First-principles data

crystal	functional	remark	step attachment energy at the ascending step edge, relative to the terrace (negative if bound to the step) [eV]
individual Mn adatom at the Re(0001) B-step with triangular microfacets	PBEsol	-	-0.618
single Fe adatom at an A step (with a square microfacet) of Cu(111)	RPBE	-	-0.582
individual Al adatom at the Ir(111) B-step with triangular microfacets	r²SCAN+rVV10	the program warned about an electronic state	-0.963
single Rh atom adsorbed at a close-packed step of Nb(110)	r²SCAN+rVV10	the program warned about an electronic state; the slab's magnetism may be an artefact	-0.618
single Cu adatom at an A step (with a square microfacet) of Au(111)	RPBE	-	-0.586
single Bi adatom at an A step (with a square microfacet) of Al(111)	PBEsol	-	-0.386
single Au adatom at an A step (with a square microfacet) of Rh(111)	r²SCAN+rVV10	the slab's magnetism may be an artefact	-0.798
single Sn adatom at an A step (with a square microfacet) of Pt(111)	PBEsol	-	-0.773
single In adatom at an A step (with a square microfacet) of Pd(111)	PBEsol	-	-0.825
a single Fe adatom at a B step (with a triangular microfacet) of Hf(0001)	r²SCAN+rVV10	the adatom is metastable, as it's lower once it enters or rearranges the surface; functionals disagree on its spin; the slab's magnetism may be an artefact	-0.716
a single In adatom at a close-packed step of fcc Co(100)	RPBE	-	-0.338
single Pt adatom at an A step (with a square microfacet) of Mg(0001)	PBEsol	the adatom is metastable, as it's lower once it enters or rearranges the surface	-1.195
a single Pd adatom at an A step (with a square microfacet) of Os(0001)	RPBE	-	-0.931
a single Pd adatom at a close-packed step of Ta(110)	PBEsol	-	-0.443